Within DFT (PBEsol), the band of the symmetric Hf-Cl stretch of Cl bonded to Hf (one mode per cell) at the reacting site after the step O-H* + HfCl4 → O-HfCl3* + HCl on α-quartz SiO$_{2}$(0001) with 9.7 geminal SiOH/nm² (1.4 nm² cell) (remark: not checked against measurements; the product may have lower forms; less sure, as it couples to atoms that were held; rough, from few k-points) is found to have a total in-plane IR intensity per cell (both components added) of 30 km/mol.

The band of the rock of CH3 bonded to Si (the 2nd highest in wavenumber of 3 such; 2 modes per cell) at the reacting site before the step O-SiMe3* + AlMe3 → O-AlMe2* + SiMe4 (earlier: SiMe3(NMe2) binds at O-H and loses NMe2 as HNMe2) on hydroxylated α-Al2O3(0001), with 15.3 bridging OH per nm² (1.4 nm² cell) was studied in r2SCAN+rVV10 (remark: not checked against measurements), where its infrared intensity I$_{⊥}$ (per cell, field perpendicular to the surface plane) equals 3.0 km/mol.